{"formula": "monoclinic Cl6 H1 Ir1 Rb1", "sg": "Pm", "xc": "r²SCAN+rVV10", "conduction-band density-of-states effective mass [m₀]": 4.5, "electron effective density of states (Nc) at 300 K [cm⁻³]": 2.4e+20, "energy of the next same-spin conduction band above the lowest conduction band [eV]": 2.06, "hole effective mass m_p* [m₀]": 3.1, "m_h* (DOS) [m₀]": 3.9, "effective density of states in the valence band at 300 K [cm⁻³]": 1.9e+20}
{"formula": "orthorhombic manganese orthogermanate", "sg": "Pbam", "xc": "r²SCAN+U", "conduction-band density-of-states effective mass [m₀]": 0.32, "electron effective density of states (Nc) at 300 K [cm⁻³]": 4.6e+18, "energy of the next same-spin conduction band above the lowest conduction band [eV]": 1.53, "hole effective mass m_p* [m₀]": 2.2, "m_h* (DOS) [m₀]": 5.4, "effective density of states in the valence band at 300 K [cm⁻³]": 3.1e+20}